First-principles data

With rev-vdW-DF2, we obtain for an ordered monolayer of the phosphonic acid C18H39O3P (R-PO(OH)2 → RPO3* + H2, R = octadecyl) on bare Cu(100) (5.26 molecules per nm², 2 per cell) (remark: this kind of calculation missed its lab check; such tilts were far too large) a mean tilt of the tails from the surface normal of 28.5 degrees.

Calculations on an ordered monolayer of the alkyne C12H5F17 (Ge-H* + R-C≡CH → Ge-CH=CHR*, R = 1H,1H,2H,2H-perfluorodecyl) on Ge(100)-(2×1), with one H on each dimer atom (3.13 molecules per nm², 2 per cell) with rev-vdW-DF2 (remark: this kind of calculation missed its lab check; such tilts were far too large) yield a mean tilt of the tails from the surface normal of 42.5 degrees.

Calculations on an ordered monolayer of the phosphonic acid C12H11O3P (R-PO(OH)2 → RPO3H* + ½ H2, R = biphenyl-4-yl) on bare Ru(0001) (4.54 molecules per nm², 2 per cell) with rev-vdW-DF2 (remark: this kind of calculation missed its lab check; such tilts were far too large) yield a mean tilt of the tails from the surface normal of 5.5 degrees.

With rev-vdW-DF2, we obtain for an ordered monolayer of the thiol C4H10S (R-SH → RS* + H*, R = butyl, H* on a surface anion) on pristine (111) face of Cu2O (3-molecule cell, 4.84 molecules/nm²) (remark: this kind of calculation missed its lab check; such tilts were far too large; a non-stoichiometric surface may be more stable; the molecules pull a cation off the surface, and may etch it) a mean tilt of the tails from the surface normal of 24 degrees.

With rev-vdW-DF2, we obtain for an ordered monolayer of the carboxylic acid C12H24O2 (R-COOH → RCOO* + ½ H2, R = undecyl) on (110) face of bare molybdenum (2-molecule cell, 4.09 molecules/nm²) (remark: this kind of calculation missed its lab check; such tilts were far too large; a carboxylate has bent over, and binds through its carbon too) a mean tilt of the tails from the surface normal of 46 degrees.

Calculations on an ordered monolayer of the amine C4H11N (R-NH2 → RNH2*, R = butyl) on (110) face of bare tungsten (2-molecule cell, 4.04 molecules/nm²) with rev-vdW-DF2 (remark: this kind of calculation missed its lab check; such tilts were far too large) yield a mean tilt of the tails from the surface normal of 41 degrees.

Calculations on an ordered monolayer of the alkyne C20H38 (Si-H* + R-C≡CH → Si-CH=CHR*, R = octadecyl) on hydrogen-terminated silicon (100) 2×1 surface with one hydrogen atom on every dimer atom (2-molecule cell, 3.38 molecules/nm²) with rev-vdW-DF2 (remark: this kind of calculation missed its lab check; such tilts were far too large) yield a mean tilt of the tails from the surface normal of 56 degrees.

Calculations on an ordered monolayer of the alcohol C8H18O (R-OH → RO* + H*, R = octyl, H* on a surface anion) on bare (001)-oriented monoclinic WO3 surface (2-molecule cell, 3.69 molecules/nm²) with rev-vdW-DF2 (remark: this kind of calculation missed its lab check; such tilts were far too large; protons moved, so the layer isn't quite the equation's product) yield a mean tilt of the tails from the surface normal of 50 degrees.

Calculations on an ordered monolayer of the thiol C7H8S (R-SH → RS* + ½ H2, R = benzyl) on (111) face of bare gold (2-molecule cell, 4.58 molecules/nm²) with rev-vdW-DF2 (remark: this kind of calculation missed its lab check; without the metal adatoms that real thiolates bind; such tilts were far too large; without the herringbone reconstruction) yield a mean tilt of the tails from the surface normal of 15.5 degrees.

Calculations on an ordered monolayer of the thiol C6H6S (R-SH → RS* + ½ H2, R = phenyl) on bare Ta(110) (3.72 molecules per nm², 2 per cell) with rev-vdW-DF2 (remark: this kind of calculation missed its lab check; such tilts were far too large; a packing with broken molecules is lower, so the layer may not last) yield a mean tilt of the tails from the surface normal of 35 degrees.

With rev-vdW-DF2, we obtain for an ordered monolayer of the carboxylic acid C12H24O3 (R-COOH → RCOO* + H*, R = 11-hydroxyundecyl, H* on a surface anion) on bare monoclinic HfO2(-111) (4.58 molecules per nm², 2 per cell) (remark: this kind of calculation missed its lab check; such tilts were far too large) a mean tilt of the tails from the surface normal of 42 degrees.

Calculations on an ordered monolayer of the aminosilane C12H29NSi (O-H* + R-SiMe2(NMe2) → O-SiMe2R* + HNMe2, R = octyl) on α-cristobalite SiO2(101) with 4.9 single silanols per nm² (2.45 molecules per nm², 2 per cell) with rev-vdW-DF2 (remark: this kind of calculation missed its lab check; such tilts were far too large) yield a mean tilt of the tails from the surface normal of 61.5 degrees.

With rev-vdW-DF2, we obtain for an ordered monolayer of the aminosilane C22H49NSi (O-H* + R-SiMe2(NMe2) → O-SiMe2R* + HNMe2, R = octadecyl) on hydroxylated α-Al2O3(0001), with 15.3 bridging OH per nm² (3.41 molecules per nm², 2 per cell) (remark: this kind of calculation missed its lab check; such tilts were far too large) a mean tilt of the tails from the surface normal of 50 degrees.

With rev-vdW-DF2, we obtain for an ordered monolayer of the carboxylic acid C12H24O2 (R-COOH → RCOO* + H*, R = undecyl, H* on a surface anion) on bare anatase TiO2(101) (5.17 molecules per nm², 2 per cell) (remark: this kind of calculation missed its lab check; such tilts were far too large) a mean tilt of the tails from the surface normal of 31 degrees.

With rev-vdW-DF2, we obtain for an ordered monolayer of the thiol C10H5F17S (R-SH → RS* + ½ H2, R = 1H,1H,2H,2H-perfluorodecyl) on pristine (100) face of TiN (2-molecule cell, 3.74 molecules/nm²) (remark: this kind of calculation missed its lab check; such tilts were far too large) a mean tilt of the tails from the surface normal of 20 degrees.